First-principles data

Calculations on the reaction RhCp(CO)2(g) + 5 O2(g) → Rh(s) + 5 CO2(g) + 2 CO(g) + 5/2 H2(g) with ωB97M-V with measured sublimation enthalpies (remark: this method missed its lab check) yield a reaction enthalpy at 298 K of -20.94 eV. With r²SCAN+rVV10, we obtain for the added Cu atom (originally bonded to 3 Cu) carrying 2 tfac (tfac = trifluoroacetylacetonate) on Cu(111) surface with an adatom (surface area of 1.37 nm² per cell) (remark: a state may be metastable; crowded by its periodic images) a Bader charge of the Cu atom of 0.67 e, a total Bader charge of the ligands of -1.46 e, an outward displacement of the Cu atom of 0.09 Å, a length of the Cu atom's shortest bond to the surface of 2.39 Å and a number of the Cu atom's remaining bonds to the surface of 3.